Computed values

At the rev-vdW-DF2 on r2SCAN+rVV10 geometries level, one Ar atom in amorphous AlN (at one cell's lowest site, centred 0.78 Å from the nearest atom of the undisturbed glass, closest contact Ar to Al 2.52 Å) (remark: not checked against measurements; a learned potential made the glass; bonds of the glass change) shows an E(host + dissolved gas) − E(host) − E(free gas) of 3.41 eV.
At the r2SCAN on r2SCAN+rVV10 geometries level, one NH3 molecule in a-C:H with a hydrogen content of 36 at.% (simulation cell C96H54) (at the minimum-energy site of one simulation cell, centre 2.6 Å from the closest atom of the guest-free glass, closest contact H···H = 2.43 Å) (remark: not checked against measurements; the glass is a bond-switching model; for the intact gas, which may also react with the glass) shows an E(host + dissolved gas) − E(host) − E(free gas) of -0.31 eV.
At the RPBE on r2SCAN geometries level, the Si_Ta defect in TaC (space group Fm-3m, no. 225) (Δμ_i ≤ 0 and vacancy E_f ≥ 0 as the only bounds on the rich limits, no limits from other compounds) (remark: not checked against measurements) shows a Si impurity formation energy in the Ta-rich limit, referenced to bulk Si of 2.41 eV and a Si impurity formation energy in the C-rich limit, referenced to bulk Si of 2.00 eV.
At the RPBE on r2SCAN geometries level, an Ti atom dissolved interstitially in amorphous WN (atom relaxed after insertion at the largest voids, unweighted mean over sites) (remark: not checked against measurements; a learned potential made the glass) shows a solution energy referenced to bulk Ti of -1.93 eV.
According to r2SCAN on r2SCAN+rVV10 geometries, one H2O molecule in phosphosilicate glass with one P to eight Si (modelled as Si32P4O74) (at one cell's lowest site, centred 2.42 Å from the nearest atom of the undisturbed glass, closest contact H to O 1.67 Å) (remark: not checked against measurements; the glass is a bond-switching model) has an E(host + dissolved gas) − E(host) − E(free gas) of -0.40 eV.
At the DFT (r2SCAN) level, the B_i defect in TiAl (space group P4/mmm, no. 123) (lowest-energy site, B coordinated by 2 Al and 4 Ti, referenced to α-rhombohedral B) (remark: not checked against measurements; run without spin, though r2SCAN would give the crystal moments) shows a heat of solution without zero-point correction of 0.08 eV.
At the r2SCAN on r2SCAN+rVV10 geometries level, one HF molecule in organosilicate glass (SiCOH) with one methyl group to three Si (modelled as Si30C10O55H30) (at one cell's lowest site, centred 2.45 Å from the nearest atom of the undisturbed glass, closest contact H to O 1.64 Å) (remark: not checked against measurements; the glass is a bond-switching model) shows an E(host + dissolved gas) − E(host) − E(free gas) of -0.39 eV.
According to DFT (r2SCAN), the Al_i defect in VN (space group P-6m2, no. 187) (remark: not checked against measurements; a structure wasn't relaxed in its final electronic state) has a solution energy of Al relative to bulk Al of 8.49 eV.
At the PBEsol on r2SCAN geometries level, interstitial Al in WSi2 (space group I4/mmm) (remark: not checked against measurements; may not be converged with the cell's size; it pushes an atom of Si off its site) shows a solution energy of Al relative to bulk Al of 5.97 eV.
According to DFT (r2SCAN), an Ru atom dissolved interstitially in amorphous Al3O3N (q = +4, E_F = E_g/2 above the VBM, average of the lowest-energy sites of all cells) (remark: not checked against measurements; a learned potential made the glass) has a solution energy referenced to bulk Ru of 6.87 eV and a formation energy with μ_Ru set to the energy of an isolated Ru atom of 0.60 eV.
At the optB86b-vdW on r2SCAN geometries level, the Ni_N defect in TiTaN2 (space group I41/amd, no. 141) (alloy with ordered site occupancies) (remark: not checked against measurements) shows a Ni impurity formation energy, referenced to bulk Ni and N2 of 4.50 eV.
At the DFT (r2SCAN) level, an Au atom dissolved interstitially in amorphous TaC (atom relaxed after insertion at the largest voids, unweighted mean over sites) (remark: not checked against measurements; a learned potential made the glass; the glass settled further at some sites) shows a solution energy referenced to bulk Au of 0.70 eV.
At the r2SCAN+rVV10 level, one He atom in hydrogenated amorphous silicon carbonitride (SiCN:H) with 21% H (modelled as Si46N32C26H28) (at one cell's lowest site, centred 2.19 Å from the nearest atom of the undisturbed glass, closest contact He to H 2.20 Å) (remark: not checked against measurements; the glass is a bond-switching model) shows an E(host + dissolved gas) − E(host) − E(free gas) of -0.02 eV and a ZPE correction to E_sol of 0.03 eV.
At the DFT (r2SCAN) level, Mn on Ti's site in TiSi2 (space group Fddd) (rich limits set by the pure elements or spontaneous vacancies, ignoring other compounds) (remark: not checked against measurements) shows a Mn impurity formation energy in the Ti-rich limit, referenced to bulk Mn of 1.44 eV and a Mn impurity formation energy in the Si-rich limit, referenced to bulk Mn of -0.15 eV.
According to optB86b-vdW on r2SCAN geometries, the Na_Si defect in Ti5Si3 (space group P63/mcm, no. 193) (remark: not checked against measurements) has a solution energy of Na relative to bulk Na and bulk Si of 5.55 eV.
According to DD-PBE0 on r2SCAN geometries, one Ga interstitial in organosilicate glass (SiCOH) with one CH3 per Si (q = +1, E_F = E_g/2 above the VBM, average of the lowest-energy sites of all cells) (remark: not checked against measurements; the glass is a bond-switching model) has a formation energy with μ_Ga set to the energy of an isolated Ga atom of -1.43 eV.